First-principles data

Formula, Space group, Functional, Result
La₄Rh₃Cu, "Pmm2, no. 25", DFT-r2SCAN, worst-axis resistivity scaling figure of merit ρ_0 × λ 20.4 ×10⁻¹⁶ Ω m²
Zr₄Ni₃Cu, "Pmm2, no. 25", DFT-r2SCAN, worst-axis resistivity scaling figure of merit ρ_0 × λ 24.7 ×10⁻¹⁶ Ω m²; spin polarization of the current -10 %
ThMgZn4, P6/mmm, DFT-r2SCAN, worst-axis resistivity scaling figure of merit ρ_0 × λ 17.6 ×10⁻¹⁶ Ω m²
Ta₄NiSi, "P4/mcc, no. 124", DFT-r2SCAN, worst-axis resistivity scaling figure of merit ρ_0 × λ 27.2 ×10⁻¹⁶ Ω m²